First-principles data

We ran LDA on CoPt2Cu (#123) and found that its average DOS within approximately ±0.2 eV of the Fermi level is 0.773 states/eV per atom, its mean magnitude of the group velocity on the Fermi surface is 4.118 10⁵ m/s, its near-EF spin polarization is -42.31 % and its highest spin moment of any atom is 1.904 μB. We ran LDA on Ti2Cu3 (#129) (+3.38% shear strain between [100] and [001]) and found that its average DOS within approximately ±0.2 eV of the Fermi level is 0.618 states/eV per atom and its highest spin moment of any atom is 0.001 μB. When Y6Al2CN (#123) is calculated with OFR2, the average DOS within approximately ±0.2 eV of the Fermi level is 0.311 states/eV per atom. When ordered Mo0.5W0.5Pt2 (#12) is calculated with vdW-DF-C09, the average DOS within approximately ±0.2 eV of the Fermi level is 0.578 states/eV per atom.